Formula & Symmetry & Method & Lowest optical phonon at the zone centre (negative if imaginary) [cm⁻¹] \\
\hline
SrCuSn & P6₃/mmc & HSE & 54.54 \\